* the aqueous oxidation of the Ge-Ge bond of GeH(GeH3)(OH)-GeH3 (a cluster model of germanium) by H2O2 with HCl, 3 further explicit waters, etchant at 1 mol/L, its parts already together, multistep oxidation: PBE0-D3(BJ)/SMD//B3LYP-D4 (remark: this method missed its lab check) Gibbs free energy of the reactant complex relative to the separated reactants at 25 °C 1.1 kJ/mol, ΔG of the first intermediate (adduct) vs. separated reactants at 25 °C 14.1 kJ/mol, Gibbs free energy change from the separated reactants to the second intermediate, an adduct, at 25 °C 32.5 kJ/mol, Gibbs energy of the third transition state relative to the separated reactants (2 Ge-O bonds form, Ge-Ge breaks, O-O breaks and H transfer, 25 °C) 114.0 kJ/mol, G(product complex) − G(separated reactants) at 25 °C -356.9 kJ/mol